DFT results

| crystal | system | method | remark | result |
|---|---|---|---|---|
| pristine Cu(100) | Xe atom (bonded to Cu of the surface) of reacted XeF2 (split into Xe (on Cu) and 2 × F (on Cu)), coverage 0.99 per nm² | RPBE ΔSCF on r2SCAN+rVV10 geometries | its lab check passed, but had no case like this; other products may be lower | Xe 3d5/2 binding energy (referenced to the Fermi level, calibrated to one measured line) 670.22 eV |
| clean m-HfO2(001) | Xe atom (bonded to Hf of the surface) of reacted XeF2 (split into Xe (on Hf) and 2 × F (on Hf)), coverage 0.95 per nm² | r2SCAN ΔSCF on r2SCAN+rVV10 geometries | its lab check passed, but had no case like this; the surface is metastable, as it has a lower form; other products may be lower | Xe 3d5/2 core-level binding energy (CLBE, from the surface's pre-adsorption vacuum level, aligned to one measured peak) 675.68 eV |